First-principles data

Cu (space group Fm-3m), solute Mn on the (111) surface, unreconstructed, with the A step (close-packed, with a square microfacet), on the vicinal (557) surface with terraces 12.4 Å wide, one Mn per 7.6 Å of step, with Mn as an adatom on the terrace, in an fcc hollow by DFT (PBEsol) (remark: converged only to about 0.04 eV) → work function change relative to the clean surface -0.60 eV